DFT results

At the GGA-PBEsol level, a lithium substitutional on palladium (LiPd) (site 1 of 2) in D022 NbPd₃ (I4/mmm) (6.67% Li doping) shows a D(E) averaged from about 0.4 eV below to about 0.4 eV above EF of 0.523 states/eV per atom.
According to PET-OMAD-S (machine-learned potential), CdAlSbSe (R3m) has a Hill shear modulus of 20.45 GPa, an E_VRH of 53.98 GPa, a second-order elastic constant C11 of 81.89 GPa, a second-order elastic constant C12 of 35.40 GPa, a second-order elastic constant C13 of 31.42 GPa and a second-order elastic constant C33 of 88.97 GPa.
At the LDA level, the IrRhPd (101̄0) surface (P3̄m1) (t_film = 4.7 Å) shows an E_vac − EF of 5.4 eV.
At the HISS level, a 2D sheet of o-silicon diphosphide (Pnma) (N = 2 layers) (remark: doubtful) shows a me* of 0.47 m_0.
At the GGA-PBEsol level, ordered CdS₀.₄Te₀.₆ (Imm2) shows a ΘD (elastic) of 178.1 K.
According to r²SCAN, ordered CaCu₂Si₀.₅Ge₀.₅ (P3̄m1) has a volume per atom of 18 A^3/atom.
At the HSE level, MgCdZn2TeSe3 (Pm) shows an average distance between Te and its 4 nearest neighbours of 2.709 Å and an average distance between Se and its 4 nearest neighbours of 2.562 Å.
At the HSE level, a bismuth substitutional on hafnium (BiHf) in barium hafnium sulfide (Cmmm) (1/6 substitution) (remark: doubtful: it includes the strain energy of another functional's geometry) shows a substitution energy E_sub of 5.8 eV.
According to SevenNet-0 (machine-learned potential), La₂LuNbO₇ (Ama2) has an E_form of -3.3 eV/atom.
According to PET-OMAD-S (machine-learned potential), ordered ZnSnP₀.₅Sb₁.₅ (C2) has a compression modulus of 50 GPa.
According to LDA+SOC, Sr₂FeRuO₆ (Fm3̄m) has a magnetic moment of 0.6 μB/atom.
According to HISS, the scandium sesquitelluride (101̄1) surface (R3̄c) (t_film = 8.9 Å) has an E_vac − E_VBM of 6.0 eV.
At the r2SCAN+D4 level, a neutral As vacancy (site 2 of 2) in Rb2Cd5As4 (Cmcm) (44-atom cell, from the pure elements) (remark: doubtful: it includes the strain energy of another functional's geometry) shows an E_f of 2.4 eV.
At the r2SCAN+rVV10 level, As substituting for Ge (site 2 of 4) in Sc2Nb3Ge3 (Amm2) (1 in 12) shows a D(E) averaged from about 0.4 eV below to about 0.4 eV above EF of 0.496 states/eV per atom.
According to GGA-PBEsol, a tungsten substitutional on titanium (WTi) in TiPd₂Au₄ (C2/m) (1/4 substitution) has a D(E) averaged from about 0.4 eV below to about 0.4 eV above EF of 0.459 states/eV per atom.
At the OFR2 level, N substituting for C (3-fold site) in Y2Cr2C3 (C2/m) (1 in 12) shows a D(E) averaged from about 0.4 eV below to about 0.4 eV above EF of 0.613 states/eV per atom.
According to rMS-RPBEl, a 2D sheet of TeAsI (P2₁/m) (layer count 1) has an E_vac − E_CBM of 4.1 eV.
According to r2SCAN+D3(BJ)-ATM, neutral hydrogen in an interstitial position (Hᵢ) in Ba₂WInO₆ (Fm3̄m) (pure-element reservoirs, 30-atom supercell) (remark: doubtful: it includes the strain energy of another functional's geometry) has an E_f of 2.0 eV.
According to r²SCAN, a neutral cadmium vacancy (VCd) in CsAuCdSe₂ (C2/m) (cell size N_atoms = 30) has an average outward displacement of the defect's nearest neighbors of 0.012 Å and a maximum change in position of a host atom of 0.298 Å.
According to r2SCAN+D3(BJ), a neutral nitrogen vacancy (VN) (site 3 of 4) in HfZr₆N₇ (C2/m) (cell size N_atoms = 28) has a D(E) averaged from about 0.4 eV below to about 0.4 eV above EF of 0.317 states/eV per atom.
At the GGA-PBEsol level, ordered Cd₀.₂₅Mg₀.₅Zn₀.₂₅Te (Pmm2) shows a directionally averaged hole effective mass (harmonic mean) of 0.314 m_0 and an E_mix (ref. CdZn₃Te₄ and CdMg₃Te₄, both Pmm2) of 8.360 meV per atom.
According to LDA, a neutral aluminum vacancy (VAl) (next to 4 As) in ordered Ga₀.₂₅Al₀.₇₅P₀.₂₅As₀.₇₅ (P3m1) (cell size N_atoms = 32) has a theoretical largest energy gap near the Fermi level of 0.683 eV and a theoretical energy separation between the highest filled and lowest empty states of 0.000 eV.
At the GGA-PBEsol level, a magnesium substitutional on platinum (MgPt) in half-Heusler TiPtGe (F4̄3m) (1/8 substitution) shows a net spin magnetization integrated over the cell of 2 μB and a maximum local spin moment of 0.370 μB.
According to PBEsol+U+SOC, the (100) surface of HoVO4 (I41/amd) (3.6 Å film) has a maximum local spin moment of 3.821 μB and a largest absolute orbital contribution to an atom's magnetic moment of 3.380 μB.
At the HISS level, the TiTa₂Nb₂ (100) surface (C2/m) (t_film = 6.7 Å) shows an E_vac − EF of 3.8 eV.
According to HSE, ordered Ba₀.₂₅Sr₀.₇₅Se₀.₇₅Te₀.₂₅ (Pmmm) (remark: doubtful: it includes the strain energy of another functional's geometry) has an E_mix (ref. Ba₄Se₃Te and Sr₄Se₃Te, both Pmmm) of 5.127 meV per atom.
At the r2SCAN+D3(BJ) level, a cadmium substitutional on gallium (CdGa) (site 2 of 4) in δ-gallium monoselenide (4.17% Cd doping) (remark: doubtful) shows a net spin magnetization integrated over the cell of 0.125 μB and a maximum local spin moment of 0.019 μB.
According to GGA-PBEsol, the MgIn₂ (010) surface (Cm) (t_film = 6.7 Å) has a surface energy of 0.6 J/m².
At the HISS level, a neutral nitrogen vacancy (VN) (next to 3 Nb and 2 Ta) in ordered Ta₀.₅Nb₀.₅N (P321) (cell size N_atoms = 36) shows a D(E) averaged from about 0.4 eV below to about 0.4 eV above EF of 0.143 states/eV per atom.
According to MS-PBEl, AgCuGa2Se4 (I-4) has a theoretical electronic band gap of 0.3 eV.
According to GGA-PBEsol, an arsenic substitutional on selenium (AsSe) (next to 1 Ca, 4 Mg and 1 Mn) in CaMg₂MnSe₄ (Fmmm) (1/16 substitution) has a substitution energy E_sub of 1.8 eV.
According to r2SCAN+D3(BJ)-ATM, the Zr₂O (001) surface (P4₂/mnm) (t_film = 8.1 Å) has an E_vac − EF of 3.3 eV.